Formula & Space group & System & Functional & Remark & Result \\
\hline
CdAsP & C2 & at 2 gigapascals & SCAN & - & electronic density of states near the Fermi level (within about 0.2 eV) 0.290 states/eV per atom \\
Fe$_{3}$CoMn$_{2}$ & C2/m & (001) biaxial strain, ε = -1.6% & DFT-PBEsol & doubtful & cell length a 7.670 angstrom; b 3.380 angstrom; c lattice constant 4.933 angstrom; ρ 9.184 g/cc; mean nearest-neighbor separation 2.407 angstrom; min. Fe–1NN distance 2.404 angstrom \\
Ag2MgSiO4 & I-4 & at 8 GPa & SCAN & - & calculated minimum direct band gap 1.482 eV \\
Au$_{2}$InBi$_{2}$ & P6$_{3}$/mmc & at 2 gigapascals & DFT-PBEsol & - & calculated E$_{g}$ 0.0 eV \\